Computed values

LC-ωPBE-D3(BJ)/SMD//B3LYP-D4 gives the NH3-aided aqueous reaction of water with the InP model cluster In(OH)2(H2O)-PH2 that breaks the In–P bond (3 further explicit waters, etchant at 1 mol/L, hydrolysis) (remark: this method missed its lab check; the change with temperature is unreliable; the metal has fewer neighbors than in many solids, so may react far more easily than its film; the metal may hold too few waters; ωB97M-V's barriers on metals are below measured ones) a log10 of the Eyring rate constant per bond (s⁻¹) at 80 °C and 1 M etchant of -1.4.
LC-ωPBE-D3(BJ)/SMD//B3LYP-D4 gives water-induced Ga–P bond scission in aqueous Ga(OH)2(H2O)-PH2 (a molecular model of GaP) (6 further explicit waters, in pure water, hydrolysis) (remark: this method missed its lab check; the change with temperature is unreliable; the metal has fewer neighbors than in many solids, so may react far more easily than its film; the metal may hold too few waters; ωB97M-V's barriers on metals are below measured ones) a decadic logarithm of the Eyring–Polanyi rate per bond in s⁻¹ at 80 °C in neat water of 5.1 and a decadic logarithm of the Eyring–Polanyi rate per bond in s⁻¹ at 160 °C in neat water of 4.5.
PBE0-D3(BJ)/SMD//B3LYP-D4 gives the aqueous cleavage of the Si-H bond of SiH(SiH3)2-H (a cluster model of silicon) by OH⁻ with N(CH3)4⁺ (3 further explicit waters, etchant at 1 mol/L, its parts already together, associative path) (remark: this method missed its lab check; the change with temperature is unreliable; rough, as its top isn't a saddle) a log₁₀(k_TST/s⁻¹) per bond (80 °C, [preassociated etchant] = 1 M) of 1.4.
LC-ωPBE-D3(BJ)/SMD//B3LYP-D4 gives the aqueous-phase reaction of HF2⁻ with SiH2(OH)-Si(SiH3)3 (Si cluster model) that breaks the Si-Si bond (3 further explicit waters, etchant at 1 mol/L, associative path) (remark: this method missed its lab check; the change with temperature is unreliable) a log10 of the Eyring rate constant per bond (s⁻¹) at 80 °C and 1 M etchant of 3.4.
r²SCAN-D4/SMD//B3LYP-D4 predicts that the aqueous oxidation of the Si-H bond of SiH(SiH3)2-H (a cluster model of silicon) by H2O2 with HCl (3 further explicit waters, etchant at 1 mol/L, its parts already together, one-step oxidation) (remark: this method missed its lab check; the change with temperature is unreliable) has a log₁₀(k_TST/s⁻¹) per bond (80 °C, [preassociated etchant] = 1 M) of -1.2.
ωB97M-V/C-PCM//B3LYP-D4 gives silicon–bromine bond cleavage by HF in aqueous media on a halogen-etched silicon surface modeled as a Si(SiH3)3–Br cluster (no further explicit waters, etchant at 1 mol/L, direct path with no adduct) (remark: this method missed its lab check; the change with temperature is unreliable) a log10 of the Eyring rate constant per bond (s⁻¹) at 80 °C and 1 M etchant of -9.8.
r²SCAN-D4/SMD//B3LYP-D4 predicts that the aqueous cleavage of the Si-Si bond of Si(AsH2)(SiH3)(OH)-SiH3 (a cluster model of silicon with arsenic) by HF2⁻ (3 further explicit waters, etchant at 1 mol/L, associative path) (remark: this method missed its lab check; the change with temperature is unreliable) has a log10 of the Eyring rate constant per bond (s⁻¹) at 80 °C and 1 M etchant of 0.6.
PBE0-D3(BJ)/SMD//B3LYP-D4 predicts that the aqueous cleavage of the Ge-H bond of GeH(GeH3)2-H (a cluster model of germanium) by acid hydrolysis with H3O⁺ (3 further explicit waters, etchant at 1 mol/L, direct path with no adduct) (remark: this method missed its lab check; the change with temperature is unreliable; ωB97M-V's barriers for Ge and SiGe are far above those from measured etch rates) has a log10 of the Eyring rate constant per bond (s⁻¹) at 80 °C and 1 M etchant of -8.8 and a log10 of the Eyring rate constant per bond (s⁻¹) at 160 °C and 1 M etchant of -6.4.
PBE0-D3(BJ)/SMD//B3LYP-D4 predicts that Si–N bond cleavage by aqueous HF2⁻ in the silicon nitride cluster model Si(NH2)2F-NHSiH3 (4 further explicit waters, etchant at 1 mol/L, associative path) (remark: this method missed its lab check; the change with temperature is unreliable; probably overstates the barrier, as another protonated group would leave first; another path, with a much lower barrier, may be taken instead; ωB97M-V's Si-N barriers are far below those from measured etch rates) has a log10 of the Eyring rate constant per bond (s⁻¹) at 80 °C and 1 M etchant of 5.0.
r²SCAN-D4/SMD//B3LYP-D4 gives the aqueous cleavage of the Si-O bond of Si(C2H5)(OH)2-OSiH3 (a cluster model of a low-k film or a silane's monolayer) by HF (3 further explicit waters, etchant at 1 mol/L, associative path) (remark: this method missed its lab check; the change with temperature is unreliable) a log10 of the Eyring rate constant per bond (s⁻¹) at 80 °C and 1 M etchant of 2.1.
ωB97M-V/C-PCM//B3LYP-D4 gives Si-Si scission by F⁻(aq) (Si model cluster: Si(SiH3)2(OH)-SiH3) (3 further explicit waters, etchant at 1 mol/L, associative path) (remark: this method missed its lab check; the change with temperature is unreliable) a log10 of the Eyring rate constant per bond (s⁻¹) at 80 °C and 1 M etchant of 2.6.
r²SCAN-D4/SMD//B3LYP-D4 gives the aqueous cleavage of the Si-N bond of Si(NH2)3-NHSi(CH3)3 (a cluster model of SiCN) by water (3 further explicit waters, in pure water, associative path) (remark: this method missed its lab check; the change with temperature is unreliable; ωB97M-V's Si-N barriers are far below those from measured etch rates) a decadic logarithm of the Eyring–Polanyi rate per bond in s⁻¹ at 80 °C in neat water of 1.6 and a decadic logarithm of the Eyring–Polanyi rate per bond in s⁻¹ at 160 °C in neat water of 2.0.
LC-ωPBE-D3(BJ)/SMD//B3LYP-D4 predicts that Ge-Ge bond breaking in Ge(SiH3)2(OH)-GeH3 (cluster model of SiGe, etchant: HF, solvent: water) (3 further explicit waters, etchant at 1 mol/L, direct path with no adduct) (remark: this method missed its lab check; the change with temperature is unreliable; ωB97M-V's barriers for Ge and SiGe are far above those from measured etch rates) has a log10 of the Eyring rate constant per bond (s⁻¹) at 80 °C and 1 M etchant of -11.4.
r²SCAN-D4/SMD//B3LYP-D4 gives the aqueous cleavage of the Si-Si bond of SiH2(OH)-SiH2BH3⁻ (a cluster model of boron-doped silicon) by OH⁻ (3 further explicit waters, etchant at 1 mol/L, associative path) (remark: this method missed its lab check; the change with temperature is unreliable; continuum solvation is poor at so high a charge; B3LYP-D4 and ωB97M-V disagree, so the saddle may be misplaced) a log10 of the Eyring rate constant per bond (s⁻¹) at 80 °C and 1 M etchant of -2.3.
ωB97M-V/C-PCM//B3LYP-D4 predicts that the aqueous silicon oxynitride etch step in which water breaks the Si-O bond of the model cluster Si(NHSiH3)2(OH)-OSiH3 with the help of H3PO4 (3 further explicit waters, etchant at 1 mol/L, associative path) (remark: this method missed its lab check; the change with temperature is unreliable) has a log10 of the Eyring rate constant per bond (s⁻¹) at 80 °C and 1 M etchant of 0.5 and a log10 of the Eyring rate constant per bond (s⁻¹) at 160 °C and 1 M etchant of 0.8.
LC-ωPBE-D3(BJ)/SMD//B3LYP-D4 predicts that water-induced Si–O bond scission in aqueous Si(OSiH3)F2-OSiH3 (a molecular model of SiO2) (3 further explicit waters, in pure water, associative path) (remark: this method missed its lab check; the change with temperature is unreliable) has a decadic logarithm of the Eyring–Polanyi rate per bond in s⁻¹ at 80 °C in neat water of 4.4 and a decadic logarithm of the Eyring–Polanyi rate per bond in s⁻¹ at 160 °C in neat water of 4.4.